Computed values

V₂Al₃, (100)-cut slab, about 9 Å thick ({310} on the underlying cubic axes), with In for the outermost Al
functional: HSE
density of states N(E) averaged over approximately EF ± 0.2 eV: 0.566 states/eV per atom

(10-10)-oriented Sc₃PtZn₃Si₂ surface [#189], 5.6 Å film
functional: GGA-PBEsol
surface formation energy: 1.76 J/m2